Simulation summary

[HSE06] Li3PdGa2Al3 (P-62m, hexagonal): bulk modulus B0 = 70 GPa
[PBEsol] Se (Pm-3m, cubic), pressure: 1.5 GPa: bulk modulus B0 = 89 GPa; vs expt.: Se (P3121) at ambient pressure: bulk modulus = 7.9 GPa (298 K, isothermal, crystalline)
[PBEsol] MgLuCu2 (Amm2, orthorhombic): bulk modulus B0 = 75 GPa
[PBEsol] Ga4BP5 (I-4m2): bulk modulus B0 = 96 GPa
[r²SCAN] Ni3FePt4 (P4/mmm): bulk modulus B0 = 230 GPa
[r²SCAN] Au2ZnSiSe2Te2 (C2, monoclinic): bulk modulus B0 = 39 GPa
[PBEsol] Nb4Ta3Mo2 (P-3m1, trigonal), same cell size and shape as Nb4W3Mo2: bulk modulus B0 = 243 GPa
[r²SCAN] VNiBi (P63/mmc, hexagonal) (remark: not the ground state; doubtful): bulk modulus B0 = 101 GPa
[PBEsol] Ti2Al3Ru3 (R-3m): bulk modulus B0 = 170 GPa
[PET-MAD-S 1.6 (machine-learned potential)] HfZrTiN3 (P21/m, monoclinic): bulk modulus B0 = 223 GPa
[PET-MAD-S 1.6+D3(BJ) (machine-learned potential)] MgBe3SeTe3 (R3m, rhombohedral): bulk modulus B0 = 54 GPa
[r²SCAN] CdGa2O4 spinel, pressure: 4 GPa: bulk modulus B0 = 201 GPa
[PBEsol] Hf8Ru3Pt (P4/mmm, tetragonal): bulk modulus B0 = 163 GPa
[PBEsol] Zr4Pd5In (P4/mmm, tetragonal): bulk modulus B0 = 135 GPa
[SevenNet-0 (machine-learned potential)] Ca4Au4AsPBi2 (P3m1, trigonal): bulk modulus B0 = 45 GPa
[PET-OMat-S (machine-learned potential)] U3As4 (I-43d, cubic): bulk modulus B0 = 97 GPa; vs expt.: bulk modulus = 121 GPa
[MACE-MPA-0 (machine-learned potential)] LuSnO (P4/nmm, tetragonal): bulk modulus B0 = 74 GPa
[r²SCAN] CoPSe (P213, cubic), same cell size and shape as CoPS: bulk modulus B0 = 226 GPa
[r²SCAN] LuFeNO (P4/mmm): bulk modulus B0 = 167 GPa
[r²SCAN] BePbN2 (I-42d), on the lattice of BeGeN2: bulk modulus B0 = 373 GPa
[PET-OMat-S (machine-learned potential)] CaPdAgSi2 (I-4m2, tetragonal): bulk modulus B0 = 92 GPa
[rVV10] SbBSe (R-3m, rhombohedral): bulk modulus B0 = 50 GPa
[MACE-MPA-0 (machine-learned potential)] TiRh2Al (Fm-3m, cubic), same cell size and shape as TiCo2Al: bulk modulus B0 = 345 GPa
[PET-OMat-S (machine-learned potential)] In2AlSbAs2 (Imm2): bulk modulus B0 = 49 GPa
[PBEsol] UCu2Si2 (I4/mmm, tetragonal): bulk modulus B0 = 145 GPa
[optPBE-vdW] CaO: bulk modulus B0 = 108 GPa; vs expt.: bulk modulus = 114.7 GPa (lime, single crystal, 298 K, adiabatic)
[rev-vdW-DF2] Cu2MoSe4 (I-42m, tetragonal): bulk modulus B0 = 29 GPa
[PET-OMat-S (machine-learned potential)] LuIrSi3 (I4mm, tetragonal): bulk modulus B0 = 132 GPa
[PET-MAD-S 1.6 (machine-learned potential)] TaOsP (Pnma, orthorhombic): bulk modulus B0 = 248 GPa
[PET-OMat-S (machine-learned potential)] Ta2Pb (I4/mmm, tetragonal): bulk modulus B0 = 138 GPa
[PET-OMat-S (machine-learned potential)] MgV2O4 (R3m, rhombohedral) (remark: not the ground state): bulk modulus B0 = 160 GPa
[rVV10] Mo2Pt2Se5Te3 (P3m1, trigonal): bulk modulus B0 = 44 GPa